First-principles data

clean Cu(111), reaction [C4H9S]* + TiI4 → I* + [C4H9S]TiI3 at a full inhibitor layer of butanethiol (bound by BuSH → C4H9S* + ½ H2; 6.1 per nm²), 1.48 nm² of surface per supercell by r2SCAN+rVV10 (remark: an inhibitor lifts off the surface, over an unknown barrier; includes a rearrangement of the surface) → reacting Ti-S distance at the transition state 2.26 Å, reacting Ti-I distance at the transition state 4.08 Å, reacting I-Cu distance at the transition state 6.95 Å